First-principles data

AlBaSiH (P3m1), biaxial ε<sub>∥</sub> = -0.8%, (0001) plane by PET-MAD-S 1.6 (machine-learned potential) → atomic volume 21.0 Å³ per atom
AlNiCo (I4mm) by PBE → magnetic moment 0.28 μB/atom